LiPtIn2 (space group Fm-3m), neutral Pt vacancy, 32-atom cell, from the pure elements by DFT-LDA (remark: doubtful: it includes the strain energy of another functional's geometry) => defect formation energy 2.31 eV
LiYbPb (space group P6̄m2) by SOGGA (remark: doubtful: it includes the strain energy of another functional's geometry) => energy of formation -0.50 eV per atom
ScZrGe₄ (space group Amm2), (010) face, film thickness 3.8 Å by DFT (r2SCAN) => mean distance to the nearest neighbour 2.558 Å, distance between the film's outermost nuclei 5.462 Å, shortest distance between two atoms 2.436 Å
CrCo₅ (space group Amm2), (010) face, film thickness 4.9 Å by DFT (PBEsol) => net moment 1.21 μB per atom
LaYNi₄Ga₂ (space group P6̄m2), neutral La_Ni defect (next to 3 Ga, 1 La, 3 Ni and 3 Y), supercell size: 32 atoms, reference: pure elements by DFT (PBEsol) => defect formation energy 2.29 eV
HfTi₂AlN (space group Cmcm), (110) face, film thickness 8.9 Å by SG4 (remark: doubtful: it includes the strain energy of another functional's geometry) => surface energy 2.58 J/m²
NbRhAu (space group I4mm), (110) face, film thickness 4.7 Å by hybrid DFT (HSE06) => calculated band gap 0.00 eV
NaBaSrO₆I (space group F4̄3m) by DFT-LDA => bulk modulus 102 GPa
RuPS (space group P2₁/c) by hybrid DFT (HSE06) => calculated smallest direct gap 1.932 eV
Si2CN4 (space group Pc) by hybrid DFT (HSE06) => lattice constant a 7.362 Å, lattice constant b 5.481 Å, lattice constant c 4.854 Å
FeCo7 (space group Fm-3m), Ni substituting for Fe, 1 in 4 by DFT (PBEsol) => density of states within about 0.4 eV of the Fermi level 1.143 states/eV per atom, spin polarisation near the Fermi level -52.90 %, net spin moment of the cell 53.66 μB, largest spin moment on one atom 2.520 μB
Al₂SSe₂ (space group I4₁md), P_S defect, 1 out of 6 by hybrid DFT (HSE06) => lattice constant a 6.993 Å, lattice constant c 11.25 Å, mean distance from the doped site to its 2 nearest neighbours 2.334 Å, change in volume per atom 0.095 %